DFT results

Q: What does DFT-PBEsol give for K2PdCl4 [P4/mmm]?
A: The frequency of the lowest Γ-point optical mode (negative values denote imaginary frequencies) is 76.91 1/cm.

Task: estimate the MACE-MPA-0 (machine-learned potential) result for N2TiW [R-3m, rhombohedral] (lattice fixed to that of TiNbN2).
Answer: frequency of the lowest Γ-point optical mode (negative values denote imaginary frequencies) -130.0 1/cm

Task: estimate the rigid-ion Morse (force field) result for Ba3GeO5 [I4/mcm, tetragonal].
Answer: frequency of the lowest Γ-point optical mode (negative values denote imaginary frequencies) 66.01 1/cm

Task: estimate the MACE-MPA-0 (machine-learned potential) result for LaPdGa2 [Cmmm].
Answer: frequency of the lowest Γ-point optical mode (negative values denote imaginary frequencies) 53.10 1/cm

Q: What does PET-OMat-S (machine-learned potential) give for ordered Sn0.5Ge1.5SiN4 [Imm2, orthorhombic]?
A: The frequency of the lowest Γ-point optical mode (negative values denote imaginary frequencies) is 174.2 1/cm.

Task: estimate the DFT-PBE result for CdPbS2 [R3m, rhombohedral] (lattice fixed to that of CdHgS2).
Answer: frequency of the lowest Γ-point optical mode (negative values denote imaginary frequencies) -31.21 1/cm

Task: estimate the DFT-PBE result for Ba2O6ScTa [P4/mmm, tetragonal] (-1.2% (001) biaxial strain).
Answer: frequency of the lowest Γ-point optical mode (negative values denote imaginary frequencies) 32.40 1/cm

Task: estimate the SevenNet-0 (machine-learned potential) result for ZrWN2 [P3m1].
Answer: frequency of the lowest Γ-point optical mode (negative values denote imaginary frequencies) 33.62 1/cm

Task: estimate the DFT-PBEsol result for AlAs3BiIn3 [Amm2, orthorhombic].
Answer: frequency of the lowest Γ-point optical mode (negative values denote imaginary frequencies) 10.88 1/cm

Task: estimate the DFT-PBEsol result for ordered AlAs0.5Sb0.5 [R3m, rhombohedral].
Answer: frequency of the lowest Γ-point optical mode (negative values denote imaginary frequencies) 56.39 1/cm

Q: What does rigid-ion Morse (force field) give for ordered Sn0.25Si0.25Ge0.5O2 [P2/m, monoclinic] (shear strain of +2.25% between the [001] and [010] directions)?
A: The frequency of the lowest Γ-point optical mode (negative values denote imaginary frequencies) is -116.4 1/cm.

Q: What does DFT-PBEsol give for As2HgK4 [R-3m, rhombohedral]?
A: The frequency of the lowest Γ-point optical mode (negative values denote imaginary frequencies) is 36.60 1/cm.

Q: What does PET-OMat-S (machine-learned potential) give for Co2PdSi6 [P-3m1, trigonal]?
A: The frequency of the lowest Γ-point optical mode (negative values denote imaginary frequencies) is 75.07 1/cm.

Q: What does modified Tersoff (force field) give for hexagonal diamond Si [P63/mmc] (+2.4% uniaxial strain along [1-100])?
A: The frequency of the lowest Γ-point optical mode (negative values denote imaginary frequencies) is 184.6 1/cm.

Q: What does DFT-PBEsol give for ordered Hf0.5Zr0.5GeO4 [I-4m2, tetragonal]?
A: The frequency of the lowest Γ-point optical mode (negative values denote imaginary frequencies) is 101.8 1/cm.

Q: What does PET-OMat-S (machine-learned potential) give for Ti2IrPdSi4 [Pm]?
A: The frequency of the lowest Γ-point optical mode (negative values denote imaginary frequencies) is 72.44 1/cm.

Task: estimate the DFT-r2SCAN result for GeSi3 [P-4m2].
Answer: frequency of the lowest Γ-point optical mode (negative values denote imaginary frequencies) 132.2 1/cm

Q: What does PET-OMAD-S (machine-learned potential) give for InSe [I4/mcm, tetragonal]?
A: The frequency of the lowest Γ-point optical mode (negative values denote imaginary frequencies) is -30.95 1/cm.

Q: What does PET-OMAD-S (machine-learned potential) give for a two-dimensional (2D) nanosheet of SSeW (-2.4% in-plane biaxial strain)?
A: The frequency of the lowest Γ-point optical mode (negative values denote imaginary frequencies) is 198.1 1/cm.

Q: What does PET-OMat-S (machine-learned potential) give for Mg2Cd2TeSe3 [R3m] (on the lattice of Mg2Zn2TeSe3)?
A: The frequency of the lowest Γ-point optical mode (negative values denote imaginary frequencies) is 19.64 1/cm.

Task: estimate the DFT (LDA) result for ordered Sn0.5Si0.5O2 [Cmmm, orthorhombic] ((100) plane strained biaxially by +1.6%, remaining dimensions unchanged).
Answer: frequency of the lowest Γ-point optical mode (negative values denote imaginary frequencies) 151.4 1/cm and mean high-frequency relative permittivity 4.163

Q: What does DFT-PBE give for LiO2P [R-3m, rhombohedral]?
A: The frequency of the lowest Γ-point optical mode (negative values denote imaginary frequencies) is -385.7 1/cm.

Q: What does DFT-PBEsol give for ordered Mg0.5Hg0.5Se0.5Te0.5 [P3m1, trigonal] (lattice fixed to that of CdHgSeTe)?
A: The frequency of the lowest Γ-point optical mode (negative values denote imaginary frequencies) is 28.08 1/cm.

Task: estimate the optB88-vdW result for a two-dimensional (2D) nanosheet of PdTe2 (+2% in-plane biaxial strain).
Answer: frequency of the lowest Γ-point optical mode (negative values denote imaginary frequencies) 60.70 1/cm